Computed values

| compound | functional | remark | result |
|---|---|---|---|
| reaction Si2H6* + Cl* → SiH3SiH2* + HCl* on Ni-terminated δ-Ni2Si(100) (axes b < a < c) | harmonic transition-state theory on r2SCAN+rVV10//rev-vdW-DF2 | the same calculation in rev-vdW-DF2 missed its lab check on barriers | log10 of the forward rate constant in s⁻¹ (200 °C, per site at unit coverages) -1.5; log10 of the forward rate constant in s⁻¹ (300 °C, per site at unit coverages) 1.1; log10 of the forward rate constant in s⁻¹ (400 °C, per site at unit coverages) 2.9 |
| *CH2CHC → *CHCHC + *H on the Co/Si-terminated CoSi(100) facet | harmonic transition-state theory on optB88-vdW//rev-vdW-DF2 | the same calculation in rev-vdW-DF2 missed its lab check on barriers; the saddle is mainly another motion than the bond's breaking | log10 of the forward rate constant in s⁻¹ (200 °C) 4.9; log10 of the forward rate constant in s⁻¹ (300 °C) 6.4; log10 of the forward rate constant in s⁻¹ (400 °C) 7.4; log10 of the backward rate constant in s⁻¹ (300 °C, per site at unit coverages) 8.6 |